Compound, System, Method, Remark, "Core-level Mg 2p3/2 binding energy (from the vacuum level of the adsorbate-free surface, calibrated to one measured line) [eV]"
clean MgO(100) surface, "surface Mg atom (bonded to 5 O, and to C of the adsorbate; level with the adsorbate-free surface's top heavy atom) beside intact adsorbed hexafluoroacetylacetone (enol), θ = 0.71 nm⁻²", PBEsol ΔSCF on r2SCAN+rVV10 geometries, "its lab check passed, but had no case like this; its calibration, in a metal, may not carry over; at best metastable, as a reacted form is lower; a bond of the surface opens", 53.52
β-Si3N4(0001) with 6.0 OH and 6.0 NH per nm², "Mg atom (bonded to 10 C, and to O of the surface) of intact adsorbed MgCp2, coverage 0.67 per nm²", PBEsol ΔSCF on r2SCAN+rVV10 geometries, "its lab check passed, but had no case like this; the surface is metastable, as it has a lower form; its calibration, in a metal, may not carry over", 56.17